Calculated properties

r²SCAN gives the (111) surface plane of Co2O4Si in #70 an ionization energy of 4.82 eV.